First-principles data

At the HSE06 level, a neutral vacancy on the N sublattice (next to 1 Nb, 3 Ta and 1 V) in Ta₃Nb₂VN₆ [P3] (36-atom host supercell) shows a total spin magnetic moment of the cell of 1.818 μ_B and a maximum site-projected spin moment of 1.139 μ_B.